Calculated properties

r2SCAN run on Hf3ZrSi2 in Fmm2 finished: electrons per atom (filled shells, Hf 5d) = 3.1, band centre from the Fermi level (filled shells, Hf 5d) = -1.64 eV, electrons per atom (filled shells, Zr 4d) = 3.1, band centre from the Fermi level (filled shells, Zr 4d) = -1.61 eV, electrons per atom (filled shells, Si 3p) = 3.0, band centre from the Fermi level (filled shells, Si 3p) = -3.19 eV
r2SCAN run on Ba8ZnSn2 in C2/m finished: electrons per atom (filled shells, Ba 5p) = 6.0, band centre from the Fermi level (filled shells, Ba 5p) = -14.61 eV, electrons per atom (filled shells, Zn 3d) = 10, band centre from the Fermi level (filled shells, Zn 3d) = -7.03 eV, electrons per atom (filled shells, Sn 5s) = 1.8, band centre from the Fermi level (filled shells, Sn 5s) = -6.75 eV
r2SCAN run on Hf2Rh4Pd2B in I4/mmm finished: electrons per atom (filled shells, Hf 5d) = 2.7, band centre from the Fermi level (filled shells, Hf 5d) = -3.02 eV, electrons per atom (filled shells, Pd 4d) = 9.2, band centre from the Fermi level (filled shells, Pd 4d) = -3.70 eV, electrons per atom (filled shells, Rh 4d) = 8.3, band centre from the Fermi level (filled shells, Rh 4d) = -2.66 eV
r2SCAN run on orthorhombic Y2In3Si in Pmm2 finished: electrons per atom (filled shells, Y 4d) = 2.2, band centre from the Fermi level (filled shells, Y 4d) = -2.12 eV, electrons per atom (filled shells, In 5s) = 1.0, band centre from the Fermi level (filled shells, In 5s) = -6.78 eV, electrons per atom (filled shells, In 5p) = 2.2, band centre from the Fermi level (filled shells, In 5p) = -3.24 eV